ThS2Br2 in C2/m by r2SCAN+rVV10 → electron affinity of the monolayer 3.76 eV, monolayer thickness t (top to bottom atomic plane) 4.15 angstrom, interlayer d-spacing of the bulk 6.57 angstrom, closest interlayer contact distance 3.71 angstrom
high-pressure vanadyl pyrophosphate, interchange of one O atom and one P atom, charge: 0 by r2SCAN+U (remark: ends as another defect, in which an exchanged atom lies far from the site that it was given) → site-exchange energy for two neighboring atoms 10.14 eV